LAK run on zinc-blende GaAs (F-43m), (110) surface, 10.1 Å film (remark: doubtful: it includes the strain energy of another functional's geometry) finished: surface energy = 0.71 J/m2 [lab value: surface energy 0.76 J/m² ((110) face, fracture surface energy)]